Crystal  System  Functional  Remark  Fermi contact hyperfine parameter a of ⁷⁷Se [MHz]  Anisotropic ⁷⁷Se hyperfine coupling constant b (A∥ = a + 2b) [MHz]
c-Si  Se-H pair (Se$_{Si}$–H$_{i}$), charge 0, spin 1/2, about C3v symmetry, nucleus: Se with 3 Si at 2.45 Å, part of the defect, 2.45 Å from the atom with the most spin  HSE06  the cell is far too small for this state; the isotropic part lacks core polarization; in a test radical the isotropic part was over 25% off the all-electron value  873  19.8